{"formula": "In-Zn-O in the amorphous phase (In:Zn at. ratio 1:2)", "case": "O atom (bonded to 2 In and 2 Zn; 3.59 Å from the defect) at an O vacancy (charge +2; the missing O was bonded to 3 Zn; nearest metals Zn at 2.1 Å, Zn at 2.2 Å, Zn at 2.8 Å, Zn at 2.8 Å and Zn at 3.2 Å)", "xc": "DFT (r2SCAN)", "remark": "such values missed their lab check; a learned potential made the glass", "¹⁷O C_Q [MHz]": -2.49, "EFG asymmetry parameter η": 0.84}
{"formula": "NbAl3", "sg": "I4/mmm, tetragonal", "case": "D0₂₂, ideal shear in the (110)[1-10] system, relaxed (other stresses zero)", "xc": "DFT (r2SCAN)", "shear modulus G at small strain [GPa]": 83}
{"formula": "amorphous HfO2 with 6.7 OH per nm², then modified (added HCl: 0.8 per nm²)", "case": "recoil ejection of Cl from the surface, T = 0 K, cell area A = 1.19 nm², E_recoil = 6.928 eV, outward and ⊥ surface, Cl bound to 1 surface Hf, height −1.27 Å relative to the topmost atom, single trajectory", "xc": "r2SCAN molecular dynamics", "remark": "a learned potential made the glass", "elevation of Cl relative to its starting height at an elapsed time of 8.7 fs [Å]": 0.53, "elevation of Cl relative to its starting height at an elapsed time of 17.7 fs [Å]": 1.05, "elevation of Cl relative to its starting height at an elapsed time of 26.7 fs [Å]": 1.54, "elevation of Cl relative to its starting height at an elapsed time of 35.7 fs [Å]": 2.01, "elevation of Cl relative to its starting height at an elapsed time of 46.2 fs [Å]": 2.54, "elevation of Cl relative to its starting height at an elapsed time of 56.7 fs [Å]": 3.03}
{"formula": "amorphous SiO2 grafted with 4.1 Si-CH3 per nm²", "case": "one impact of a neutral 25 eV Xe atom, incident along the normal, on a line that passes 0.98 Å from H 1.2 Å above the top and 1.54 Å from H 1.4 Å above the top, slab at 0 K, at the moment of the greatest force on the projectile", "xc": "PBEsol on r2SCAN geometries", "remark": "not checked against measurements; one trajectory, not a mean; a learned potential made the glass", "potential energy referenced to the undisturbed surface and a distant projectile [eV]": 5.88}
{"formula": "hydrogen-passivated Si(100)-2×1 surface with one H bonded to each dimer Si atom", "case": "reaction Si-H* + Zr(NEtMe)4 → Si-Zr(NEtMe)3* + HNEtMe (ligand exchange on a hydrogen-ended surface), computational cell spanning 1.18 nm^2", "xc": "r2SCAN+rVV10", "remark": "not checked against measurements", "E_ads before reaction (negative = bound) [eV]": -0.83, "overall reaction energy ΔE (isolated reactants → isolated products) [eV]": -0.27, "E(separated products) − E(separated reactants) at the best site found [eV]": -0.35, "energy of the adsorbed products relative to the separated reactants, prior to desorption [eV]": -0.64, "desorption energy of the gaseous byproduct [eV]": 0.37}
{"formula": "Ni2Si", "sg": "Pnma, orthorhombic", "case": "Ru replacing Si (Ru(Si)), chemical potentials bounded by the elemental phases or spontaneous vacancy formation, competing compounds not considered", "xc": "PBEsol on r2SCAN geometries", "remark": "not checked against measurements", "solution energy of Ru under Ni-rich conditions, relative to bulk Ru [eV]": 1.42, "solution energy of Ru under Si-rich conditions, relative to bulk Ru [eV]": 3.29}
{"formula": "gas-phase ligand exchange Ga(CH3)3 + Si(CH3)3(N(CH3)2) → Ga(N(CH3)2)(CH3)2 + Si(CH3)4", "xc": "ωB97X-D3(BJ)", "Ga-N distance (new bond, first product) [Å]": 1.83, "MBO(Ga–N) for the new bond in the first product": 1.11, "Hirshfeld charge q(Ga) in the first product [e]": 0.51, "d(Si–C) of the new bond in the second product [Å]": 1.88, "Mayer bond order between the newly bonded Si and C atoms in the second product": 1.12, "Hirshfeld (stockholder) charge on the second product's Si atom [e]": 0.39}
{"formula": "the gas-phase dissociative electron attachment e⁻ + SbH(NEtMe)2 → SbH(NEtMe) + NEtMe⁻", "xc": "B2GP-PLYP-D3(BJ)//ωB97X-D3(BJ)", "remark": "not checked against measurements", "0 K thermochemical threshold energy [eV]": 1.59}
{"formula": "HfZrO4", "sg": "Pc, monoclinic", "case": "Al–Y complex (Al(Zr)–Y(Hf)), polar orthorhombic phase, Hf and Zr in alternate (001) planes, charge -1, spin 1/2, about C1 symmetry, nucleus: O with 2 Zr at 2.02 to 2.26 Å and 1 Hf at 2.14 Å, 2.59 Å from the atom with the most spin", "xc": "hybrid DFT (HSE06)", "remark": "this charge is never the stable one", "¹⁷O isotropic hyperfine coupling constant [MHz]": -14.5, "uniaxial hyperfine constant b of the oxygen-17 nucleus (A∥ = a + 2b) [MHz]": -12.6, "nuclear quadrupole coupling constant of ¹⁷O [MHz]": 1.70, "EFG asymmetry parameter η": 0.53, "spin-up minus spin-down electron count in the atom's Voronoi cell [electrons]": 0.071, "spin-up minus spin-down s occupation in the atom's PAW sphere [electrons]": 0.002}
{"formula": "amorphous In-Ga oxide (In:Ga = 2:1)", "case": "O atom (bonded to 2 In and 2 Ga at 1.87 to 2.47 Å), defect-free, quenched sample 3", "xc": "LAK on r2SCAN geometries", "remark": "such values missed their lab check; a learned potential made the glass; the sign means little, as η is near 1", "¹⁷O C_Q [MHz]": -3.21}
{"formula": "Zr at the Rh(111)/β-Si3N4(0001) coincidence interface", "case": "substituting for Rh 0.8 Å from the interface plane, one solute atom per 1.56 nm², matched at 25:3 surface cells, rotated by 30°, Si3N4 strained by 2% and 2%", "xc": "DFT (r2SCAN)", "remark": "not checked against measurements; an idealized interface, with no sites tried inside the Si3N4", "segregation energy relative to a substitutional site in bulk Rh (negative = favorable segregation) [eV]": -0.77}
{"formula": "first transition state of silicon wet etching by HF2⁻, modelled as aqueous cleavage of the Si-Si bond of the cluster Si(SiH3)F2-SiH3", "case": "2 further explicit waters, etchant at 1 mol/L, associative path; at this point: Si-F forms", "xc": "B3LYP-D4/C-PCM", "Si–Si_LG distance (LG: leaving group) [Å]": 2.338, "imaginary-mode frequency νi (magnitude) [cm^-1]": 78, "silicon–fluorine separation along the forming bond [Å]": 2.251, "attack angle relative to the bond to the leaving group [degrees]": 79}